{"compound": "amorphous HfO2 surface with an OH density of 6.7 nm⁻²", "system": "reaction O-H* + HfCp(NMe2)3 → O-Hf(C5H5)(NMe2)2* + HNMe2 (HfCp(NMe2)3 = (cyclopentadienyl)tris(dimethylamido)hafnium) at a full inhibitor layer of 1-octanethiol (bound by OctSH + OH* → C8H17S* + H2O; 4.2 per nm²), less one molecule per cell,, 1.19 nm² supercell", "method": "optB88-vdW//r²SCAN+rVV10", "remark": "not checked against measurements; a surface atom is drawn up, over an unknown barrier; one patch of a glass that a learned potential made; the top may be a constrained point on the way into the layer", "saddle-point energy relative to the isolated reactants [eV]": 0.94, "inhibitor-induced shift in transition-state energy (inhibited minus uninhibited surface, each at its best site) [eV]": 2.67}
{"compound": "pristine Si–Co–Si trilayer-terminated CoSi2(111)", "system": "reaction [C6H5N]H* + Hf(NMe2)4 → [C6H5N]Hf(NMe2)3* + HNMe2 (Hf(NMe2)4 = tetrakis(dimethylamido)hafnium) at a full inhibitor layer of aniline (bound by aniline → C6H6N* + H*; 3.6 per nm²), less one molecule per cell,, 1.10 nm² supercell", "method": "r²SCAN+rVV10", "remark": "not checked against measurements; an unconfirmed saddle; the true top may be higher", "saddle-point energy relative to the isolated reactants [eV]": -0.45, "energy barrier with respect to the adsorbed state [eV]": 0.51}
{"compound": "clean (100)-oriented TiN surface", "system": "reaction AlH3(NMe3) → AlH3* + NMe3* (AlH3(NMe3) = trihydrido(trimethylamine)aluminium) at a full inhibitor layer of aniline (bound by aniline → C6H6N* + ½ H2; 4.5 per nm²), 1.78 nm² supercell", "method": "rev-vdW-DF2//r²SCAN+rVV10", "remark": "not checked against measurements; a higher saddle may lie on the way; from a constrained structure, not a true saddle; the inhibitors move aside, over an unknown barrier", "saddle-point energy relative to the isolated reactants [eV]": 2.33, "inhibitor-induced shift in transition-state energy (inhibited minus uninhibited surface, each at its best site) [eV]": 3.63}
{"compound": "model of the native oxide film on cobalt, wurtzite CoO(0001) with bridging OH at a surface density of 5.7 nm⁻²", "system": "reaction O-[C3H9Si]* + HfCl4 → O-HfCl3* + [C3H9Si]Cl at a full inhibitor layer of (dimethylamino)trimethylsilane (bound by SiMe3(NMe2) + H* → SiC3H9* + C2H7N; 2.8 per nm²), less one molecule per cell,, 1.40 nm² supercell", "method": "rev-vdW-DF2//r²SCAN+rVV10", "remark": "not checked against measurements; a higher saddle may lie on the way; from a constrained structure, not a true saddle; this method nearly closes the oxide's gap", "saddle-point energy relative to the isolated reactants [eV]": -0.85, "energy barrier with respect to the adsorbed state [eV]": 2.12}